At the r2SCAN+rVV10 level, one triplet O2 molecule in BSG oxide with a 4:15 B-to-Si atomic ratio (simulation cell Si30B8O72) (at one cell's bottleneck, in a ring of 6 Si, 2 B and 8 O atoms, centred 2.05 Å from the nearest atom of the undisturbed glass, closest contact O to O 2.43 Å) (remark: the glass is a bond-switching model; the search can miss sites where the gas takes an electron or reacts) shows a length of the activated jump of 4.9 Å, a Δr_max of the glass atoms (initial to final state of the jump) of 0.4 Å, a single-hop migration barrier from the shallower site (coarser settings) of 0.25 eV and a single-jump E_a from the more stable side (coarser settings) of 0.99 eV.
At the r2SCAN+rVV10 level, one triplet O2 molecule in amorphous Ta2O5 network (at one cell's bottleneck, in a ring of 6 Ta and 6 O atoms, centred 1.8 Å from the nearest atom of the undisturbed glass, closest contact O to O 2.25 Å) (remark: a learned potential made the glass; bonds of the glass change; the search can miss sites where the gas takes an electron or reacts; the barrier is only a lower bound for its path; one of the path's saddles is unconfirmed, so the barrier may be too low; a lower path may be missing) shows a length of the activated jump of 2.1 Å, a Δr_max of the glass atoms (initial to final state of the jump) of 1.3 Å, a single-hop migration barrier from the shallower site (coarser settings) of 0.65 eV and a single-jump E_a from the more stable side (coarser settings) of 1.77 eV.
According to r2SCAN+rVV10, one triplet O2 molecule in amorphous Na2Si2O5 network (at one cell's bottleneck, in a ring of 1 Na, 5 Si and 6 O atoms, centred 1.99 Å from the nearest atom of the undisturbed glass, closest contact O to Na 2.40 Å) (remark: a learned potential made the glass; bonds of the glass change; the search can miss sites where the gas takes an electron or reacts) has a length of the activated jump of 8.0 Å, a Δr_max of the glass atoms (initial to final state of the jump) of 0.4 Å, a single-hop migration barrier from the shallower site (coarser settings) of 1.11 eV and a single-jump E_a from the more stable side (coarser settings) of 1.14 eV.
At the r2SCAN+rVV10 level, one triplet O2 molecule in amorphous As2Se3 network (at the limiting aperture of a single model cell, centered 1.95 Å from the closest atom of the undeformed glass, with a nearest contact of 2.74 Å from diffusant O to network As) (remark: a learned potential made the glass; the search can miss sites where the gas takes an electron or reacts; the top is approximate, as no saddle converged) shows a length of the activated jump of 2.2 Å, a Δr_max of the glass atoms (initial to final state of the jump) of 1.4 Å, a single-hop migration barrier from the shallower site (coarser settings) of 0.03 eV and a single-jump E_a from the more stable side (coarser settings) of 0.24 eV.
At the r2SCAN+rVV10 level, one HF molecule in ordinary-density a-SiO2 constructed with a bond-switching algorithm (at one cell's bottleneck, in a ring of 8 Si and 8 O atoms, centred 2.02 Å from the nearest atom of the undisturbed glass, closest contact H to O 1.50 Å) (remark: the glass is a bond-switching model) shows a length of the activated jump of 2.9 Å, a Δr_max of the glass atoms (initial to final state of the jump) of 0.5 Å, a single-hop migration barrier from the shallower site (coarser settings) of 0.09 eV and a single-jump E_a from the more stable side (coarser settings) of 0.58 eV.
According to r2SCAN+rVV10, one H2 molecule in amorphous GeSe2 network (at the limiting aperture of a single model cell, centered 2.59 Å from the closest atom of the undeformed glass, with a nearest contact of 2.77 Å from diffusant H to network Se) (remark: a learned potential made the glass) has a length of the activated jump of 4.5 Å, a Δr_max of the glass atoms (initial to final state of the jump) of 0.5 Å, a single-hop migration barrier from the shallower site (coarser settings) of 0.27 eV and a single-jump E_a from the more stable side (coarser settings) of 0.34 eV.
At the r2SCAN+rVV10 level, one Ne atom in amorphous Y2Si2O7 network (at one cell's bottleneck, in a ring of 2 Y, 2 Si and 4 O atoms, centred 1.51 Å from the nearest atom of the undisturbed glass, closest contact Ne to O 2.22 Å) (remark: a learned potential made the glass; bonds of the glass change) shows a length of the activated jump of 5.6 Å, a Δr_max of the glass atoms (initial to final state of the jump) of 0.3 Å, a single-hop migration barrier from the shallower site (coarser settings) of 1.50 eV and a single-jump E_a from the more stable side (coarser settings) of 1.77 eV.